Task: estimate the PET-OMAD-S (machine-learned potential) result for In4AlPSb4 [#160] (remark: without LO-TO splitting).
Answer: highest zone-center phonon frequency 404 cm-1

Task: estimate the MACE-MPA-0 (machine-learned potential) result for CrCo4 [I4/m].
Answer: shear modulus (Hill average) 120.7 GPa, Young's modulus (Hill average) 305.4 GPa, elastic constant C11 348.6 GPa, elastic constant C12 128.5 GPa, elastic constant C13 168.5 GPa and elastic constant C33 322.7 GPa

Q: What does PBEsol+DMFT give for CaVS3 [#62]?
A: The largest lasting moment of a d shell in the paramagnet is 0.873 μB, the largest instantaneous moment of a d shell is 1.900 μB and the mass enhancement of the quasiparticles is 1.811.

Q: What does HSEsol give for Ni3Zn3Ga2 [#47]?
A: The density of states within about 0.2 eV of the Fermi level is 0.283 states/eV per atom.

Q: What does HSE06 give for La2Cu2O5 [Pbam] (-1.6% biaxial strain in the (100) plane)?
A: The density of states within about 0.4 eV of the Fermi level is 0.181 states/eV per atom, the energy relative to the unstrained cell is 3.079 meV/atom and the mean in-plane stress, positive in tension is -2.393 GPa.

Q: What does PET-OMat-S (machine-learned potential) give for TiV2CrN4 [#160]?
A: The lowest optical phonon at the zone centre (negative if imaginary) is 94.38 cm⁻¹.

Q: What does r2SCAN+D3(BJ) give for CSe2 [#167] (P = 1 GPa)?
A: The volume is 26.4 Å³/atom.

Task: estimate the MS1 result for HfZrS3 [C2/m] (+1.6% uniaxial strain along [100]).
Answer: calculated band gap 0.00 eV